Calculated properties

[HSEsol] monoclinic CrZr₅N₆ [C2/m, No. 12] (remark: not the ground state): total magnetic moment per atom = 0.23 Bohr magnetons per atom
[HSE06] CdHg3Te4 [Amm2]: theoretical energy gap = 0.20 eV
[TASK] high-pressure clinoenstatite (MgSiO3) [C2/c] (remark: doubtful): hole eff. mass (directional harmonic avg.) = 2.901 m0
[PBEsol] 36H-silicon carbide, [0001], [11-20] shear strain component = +4.5%: m_e* = 0.53 m0; vs observed: unstrained SiC (phase not stated): electron mass 0.6 m_e (mean value)
[MACE-MPA-0 (machine-learned potential)] trigonal RuAgCsCl₆ [P312, No. 149]: cell volume per atom = 34.6 A^3/atom
[PBEsol+DMFT] monoclinic Mn₃AsCl₂Br [Pm, No. 6]: maximum PM-phase persistent d-shell moment = 4.829 μ_B, largest instantaneous d-shell magnetic moment = 4.846 μ_B
[MACE-MPA-0 (machine-learned potential)] triclinic Ni₃CuIr₄ [P-1, No. 2]: polycrystalline shear wave velocity = 2.596 km s⁻¹, Debye characteristic temperature from elastic data = 368.4 K
[HSE06@PBE] tetragonal ZnCdS₂ [P-4m2, No. 115], +0.8% biaxial strain parallel to (110): theoretical energy gap = 2.43 eV